DFT results

Compound	Symmetry	Functional	Remark	Calculated band gap in the photodiode [eV]
Dy3GaS6	#36	HSE06, without spin-orbit coupling	4f levels left out	3.03